Calculated properties

DFT (PBE) gives Pb3HfTi2O9 (space group Cmmm) a volume of 13.2 Å³ per atom.
PET-OMat-S (machine-learned potential) predicts that YScSb₄ (space group Amm2) has a formation energy of -0.59 eV per atom.
HSE06@PBE predicts that PbSnF₂I₂ (space group P4mm) has a theoretical smallest direct gap of 2.538 eV.
DFT (PBE) predicts that MgCu₂TiO₄ (space group C2/m) ((100) in-plane biaxial strain of +2%) has a volume of 12.1 Å³ per atom.
MACE-MPA-0 (machine-learned potential) predicts that LiLa₂ZnGa₂ (space group P6̄m2) (remark: doubtful: it relaxed to a cell whose proportions differ from the given one's by over 8%) has a shear modulus (Hill average) of 27.70 GPa, a Young's modulus (Hill average) of 68.79 GPa, an elastic constant C11 of 103.0 GPa, an elastic constant C12 of 30.86 GPa, an elastic constant C13 of 28.94 GPa and an elastic constant C33 of 46.50 GPa.
PBE+D3(BJ) predicts that SnZnO₂ (space group P4mm) has a formation energy of -1.13 eV per atom.
DFT (PBE) gives Ta₃O₂ (space group Aem2) a formation energy of -1.51 eV per atom.
DFT (PBEsol) gives SnGe2SiO8 (space group C2/m) (+1% biaxial strain in the (001) plane) an electron effective mass of 0.25 electron masses.
PET-OMat-S (machine-learned potential) predicts that GaAlPN (space group Pmm2) has a shear modulus (Hill average) of 65.84 GPa, a Young's modulus (Hill average) of 164.8 GPa, a Poisson's ratio (Hill average) of 0.252, a Vickers hardness (empirical estimate) of 9.942 GPa, a longitudinal speed of sound in a polycrystal of 7.228 km/s and a transverse speed of sound in a polycrystal of 4.165 km/s.
DFT (PBE) gives FeSi-type RuSi (space group P213) (at 3 GPa) a lowest optical phonon at the zone centre (negative if imaginary) of 160.5 cm⁻¹.
DFT (PBEsol) predicts that CrB-type YSi (space group Cmcm) has a density of states within about 0.2 eV of the Fermi level of 0.537 states/eV per atom and a mean Fermi velocity of 4.317 10⁵ m/s.
DFT (PBE) gives CsVBr₃ (space group P6₃/mmc) (ferromagnetic (0001) planes stacked antiferromagnetically) a magnetic moment of 0.00 μB per atom.